Within PBE, Li$_4$S$_3$O (P3m1) is found to have an effective mass of electrons of 0.57 m0.